First-principles data

Within r²SCAN+D3(BJ)-ATM, the cubic AgAuScY (110) surface (F-43m) (d_slab = 7.4 Å) is found to have a surface energy γ of 1.30 J/m^2.

Within r2SCAN, the trigonal PtSrBa (11-20) surface (P3m1) (d_slab = 4.4 Å) is found to have a surface energy γ of 0.53 J/m^2.

Within r2SCAN, the tetragonal Ni4YP2 (001) surface (P42/mnm) (d_slab = 5.3 Å) is found to have a surface energy γ of 1.88 J/m^2.

the monoclinic CuPdSr3 (100) surface (P21/m) (d_slab = 14.1 Å) was studied in LDA (remark: doubtful: it includes the strain energy of another functional's geometry), where its surface energy γ equals 0.72 J/m^2.

Within r2SCAN, the monoclinic Ga2ZnBa8 (110) surface (C2/m) (d_slab = 11.0 Å) is found to have a surface energy γ of 0.44 J/m^2.

the trigonal Al3RhRu2 (10-10) surface (P-3m1) (d_slab = 10.9 Å) was studied in HSE12s (remark: doubtful: it includes the strain energy of another functional's geometry), where its surface energy γ equals 2.96 J/m^2.

Within PBEsol, the tetragonal USbS (100) surface (P4/nmm) (d_slab = 10.0 Å) is found to have a surface energy γ of 0.78 J/m^2.

Within PBEsol, the rhombohedral AuPd2Si4 (10-11) surface (R-3m) (d_slab = 10.0 Å) is found to have a surface energy γ of 0.98 J/m^2.

the tetragonal NbTaC2 (001) surface (I41/amd) (d_slab = 11.1 Å) was studied in r²SCAN+SOC (remark: doubtful: it includes the strain energy of another functional's geometry), where its surface energy γ equals 1.60 J/m^2.

the tetragonal Y8Ca (110) surface (I4/mmm) (d_slab = 22.6 Å) was studied in PBEsol, where its surface energy γ equals 1.13 J/m^2.

Within r²SCAN+SOC, the (100) surface of K2NaCdF6 (I4/m) (12.0 Å film) (remark: doubtful: it includes the strain energy of another functional's geometry) is found to have a surface energy γ of 0.44 J/m^2.

Within PBEsol, the orthorhombic AlInAsSb (110) surface (Pmn21) (d_slab = 11.2 Å) is found to have a surface energy γ of 0.50 J/m^2.